{"compound": "wurtzite ZnO", "space_group": "P63mc", "system": "Rh on Zn's site, charge 0, spin 3/2, about C3v symmetry, nucleus: Zn with 4 O at 1.96 to 1.98 Å, 3.24 Å from the atom with the most spin, mean of 3 alike", "method": "HSE06", "remark": "the isotropic part lacks core polarization", "isotropic ⁶⁷Zn hyperfine coupling a [MHz]": -1.02, "axial ⁶⁷Zn hyperfine coupling b (A∥ = a + 2b) [MHz]": -0.13}